Computed values

According to ωB97M-V//ωB97X-D3(BJ), the gas-phase dissociation SnH2(C2H4) → SnH2 + C2H4 (remark: not checked against measurements) has a bond dissociation energy (BDE) at 0 K of 0.51 eV.

According to CCSD(T)//ωB97X-D3(BJ), the gas-phase dissociation InMePh → InPh + CH3 (remark: not checked against measurements) has a bond dissociation energy (BDE) at 0 K of 1.02 eV.

At the CCSD(T)//ωB97X-D3(BJ) level, the gas-phase dissociation ZnMe(OH) → ZnMe + OH (remark: not checked against measurements) shows a bond dissociation energy (BDE) at 0 K of 4.51 eV.

At the CCSD(T)//ωB97X-D3(BJ) level, the dissociation of CoOBr2 into CoBr2 and O in the gas phase (remark: not checked against measurements; some of this molecule's thresholds have a large triples correction) shows a bond dissociation energy (BDE) at 0 K of 2.10 eV.

According to ωB97M-V//ωB97X-D3(BJ), the dissociation of BHBr2 into BHBr and Br in the gas phase (remark: not checked against measurements) has a bond dissociation energy (BDE) at 0 K of 4.40 eV.

According to PBE0-D3(BJ)//ωB97X-D3(BJ), the dissociation of PtOCl2 into PtCl2 and O in the gas phase (remark: not checked against measurements; a ground state's spin is unsure) has a bond dissociation energy (BDE) at 0 K of 2.52 eV.

At the B2GP-PLYP-D3(BJ)//ωB97X-D3(BJ) level, the gas-phase dissociation GeH3(iPr) → GeH2(iPr) + H (remark: not checked against measurements) shows a bond dissociation energy (BDE) at 0 K of 3.52 eV.

According to r2SCAN-D4//ωB97X-D3(BJ), the gas-phase dissociation Nb(NtBu)F3 → NbF3 + NtBu (remark: not checked against measurements; a ground state's spin is unsure) has a bond dissociation energy (BDE) at 0 K of 5.61 eV.

According to CCSD(T)//ωB97X-D3(BJ), the dissociation of TaOCl2 into TaOCl and Cl in the gas phase (remark: not checked against measurements; a ground state's spin is unsure; lacks the spin-orbit correction) has a bond dissociation energy (BDE) at 0 K of 5.34 eV.

According to CCSD(T)//ωB97X-D3(BJ), the dissociation of CFClI2 into CFI2 and Cl in the gas phase (remark: not checked against measurements) has a bond dissociation energy (BDE) at 0 K of 3.09 eV.

According to r2SCAN-D4//ωB97X-D3(BJ), the dissociation of C2H5I into C2H5 and I in the gas phase (parent molecule: iodoethane) (remark: not checked against measurements) has a bond dissociation energy (BDE) at 0 K of 2.18 eV.

At the r2SCAN-D4//ωB97X-D3(BJ) level, the gas-phase dissociation SnEt2Cl → SnEtCl + C2H5 (remark: not checked against measurements) shows a bond dissociation energy (BDE) at 0 K of 1.19 eV.

At the ωB97M-V//ωB97X-D3(BJ) level, the gas-phase dissociation RuOI2 → RuI2 + O (remark: not checked against measurements; unsure, as CCSD(T) disagrees; a ground state's spin is unsure) shows a bond dissociation energy (BDE) at 0 K of 4.18 eV.

According to PBE0-D3(BJ)//ωB97X-D3(BJ), the dissociation of HfF2(OH)2 into HfF(OH)2 and F in the gas phase (remark: not checked against measurements) has a bond dissociation energy (BDE) at 0 K of 6.76 eV.

According to r2SCAN-D4//ωB97X-D3(BJ), the dissociation of MoO2I2 into MoO2I and I in the gas phase (remark: not checked against measurements) has a bond dissociation energy (BDE) at 0 K of 3.04 eV.

At the PBE0-D3(BJ)//ωB97X-D3(BJ) level, the dissociation of CHCl2I into CHCl2 and I in the gas phase (remark: not checked against measurements) shows a bond dissociation energy (BDE) at 0 K of 1.80 eV.

According to B2GP-PLYP-D3(BJ)//ωB97X-D3(BJ), the gas-phase dissociation Si(CF3)F2 → Si(CF3)F + F (remark: not checked against measurements) has a bond dissociation energy (BDE) at 0 K of 5.03 eV.

According to PBE0-D3(BJ)//ωB97X-D3(BJ), the gas-phase dissociation SbEtCl2 → SbCl2 + C2H5 (remark: not checked against measurements) has a bond dissociation energy (BDE) at 0 K of 2.33 eV.

According to B2GP-PLYP-D3(BJ)//ωB97X-D3(BJ), the dissociation of CF3CF2CH3 into CH3CFCF3 and F in the gas phase (parent molecule: 1,1,1,2,2-pentafluoropropane) (remark: not checked against measurements) has a bond dissociation energy (BDE) at 0 K of 4.97 eV.

At the PBE0-D3(BJ)//ωB97X-D3(BJ) level, the gas-phase dissociation AsBr2 → AsBr + Br (remark: not checked against measurements) shows a bond dissociation energy (BDE) at 0 K of 2.67 eV.

At the PBE0-D3(BJ)//ωB97X-D3(BJ) level, YO → Y + O (gas phase) (remark: not checked against measurements; an atom's spin-orbit lowering may be too small) shows a bond dissociation energy (BDE) at 0 K of 7.13 eV.

According to B2GP-PLYP-D3(BJ)//ωB97X-D3(BJ), the gas-phase dissociation SnCl4(SMe2) → SnCl4 + Me2S (remark: not checked against measurements) has a bond dissociation energy (BDE) at 0 K of 0.56 eV.

According to PBE0-D3(BJ)//ωB97X-D3(BJ), the gas-phase dissociation ZrCl2(OtBu) → ZrCl2 + OtBu (remark: not checked against measurements) has a bond dissociation energy (BDE) at 0 K of 5.25 eV.

According to CCSD(T)//ωB97X-D3(BJ), the gas-phase dissociation SeEtF → SeF + C2H5 (remark: not checked against measurements) has a bond dissociation energy (BDE) at 0 K of 2.70 eV.

At the CCSD(T)//ωB97X-D3(BJ) level, the gas-phase dissociation InH3(NMe3) → InH3 + NMe3 (remark: not checked against measurements) shows a bond dissociation energy (BDE) at 0 K of 1.00 eV.

According to r2SCAN-D4//ωB97X-D3(BJ), the dissociation of ScI2 into ScI and I in the gas phase (remark: not checked against measurements; a ground state's spin is unsure) has a bond dissociation energy (BDE) at 0 K of 3.53 eV.

At the CCSD(T)//ωB97X-D3(BJ) level, the gas-phase dissociation TeMe(vinyl) → Te(vinyl) + CH3 (remark: not checked against measurements) shows a bond dissociation energy (BDE) at 0 K of 2.21 eV.

At the ωB97M-V//ωB97X-D3(BJ) level, the gas-phase dissociation CFI → CF + I (remark: not checked against measurements) shows a bond dissociation energy (BDE) at 0 K of 1.85 eV.

According to B2GP-PLYP-D3(BJ)//ωB97X-D3(BJ), bond scission in a free ScCl3(NH3) molecule to form ScCl3 and NH3 (remark: not checked against measurements) has a bond dissociation energy (BDE) at 0 K of 1.62 eV.

According to PBE0-D3(BJ)//ωB97X-D3(BJ), the gas-phase dissociation IrHF3 → IrHF2 + F (remark: not checked against measurements) has a bond dissociation energy (BDE) at 0 K of 2.80 eV.

According to B2GP-PLYP-D3(BJ)//ωB97X-D3(BJ), the gas-phase dissociation CuCp(thf) → CuCp + THF (thf: tetrahydrofuran) (remark: not checked against measurements) has a bond dissociation energy (BDE) at 0 K of 1.18 eV.

At the CCSD(T)//ωB97X-D3(BJ) level, the reaction Si(OSiH3)(g) → Si(g) + SiH3O(g) (remark: not checked against measurements) shows a bond dissociation energy (BDE) at 0 K of 5.23 eV.